Within DD-PBE0 on r2SCAN geometries, interstitial Na in amorphous GeSe (Fermi level in the centre of the gap) (remark: not checked against measurements; a learned potential made the glass) is found to have a most stable charge state of 1 e.
Ar hopping between interstitial positions in iridium(IV) oxide (space group P4<sub>2</sub>/mnm, #136) (along the [001] axis of maximum diffusivity) was studied in RPBE + harmonic transition-state theory on rescaled r2SCAN geometries and vibrations (remark: not checked against measurements; the small cell strains the saddle, raising its energy; most of the impurity would be trapped at vacancies, so a measured diffusivity would be lower), where its log10 of the diffusivity in m²/s (100 °C) equals -9.3, its log10 of the diffusivity in m²/s (400 °C) equals -8.1, its log10 of the diffusivity in m²/s (800 °C) equals -7.6, its activation energy of diffusion (Arrhenius slope at 400 °C) equals 0.19 eV and its log10 of the diffusion prefactor D0 in m²/s (400 °C) equals -6.7.
An O atom (bonded to 2 In and 2 Ga; 3.66 Å from the defect) at an O vacancy holding one H (charge +1; as H on metal; the missing O was bonded to 2 In and 2 Ga; nearest metals Ga at 1.6 Å, In at 2.2 Å, In at 2.3 Å, Ga at 2.6 Å and Ga at 3.6 Å) in amorphous InGaO_x (In/Ga = 1/1) was studied in LAK on r2SCAN geometries (remark: such values missed their lab check; a learned potential made the glass), where its quadrupole coupling C_Q of ¹⁷O equals -2.27 MHz.
An O atom (bonded to 3 Hf at 1.97 to 2.28 Å; 2.5 Å from the defect's centre; 4.2 Å into the amorphous HfO2 from the electrode's outer plane) at an O vacancy (2.2 Å into the amorphous HfO2 from the electrode's outer plane) in a stack of TiN(001)/a-HfO<sub>2</sub>/TiN(001) stack was studied in r2SCAN ΔSCF (remark: atoms' shifts narrowly missed their lab check; one small model of the interface; the stack has a lower, rebuilt form; includes a wider rearrangement of the stack; atoms move off their sites; the oxide's binding energies are probably too high), where its core-level O 1s binding energy (from the Fermi level, calibrated to one measured line) equals 531.83 eV.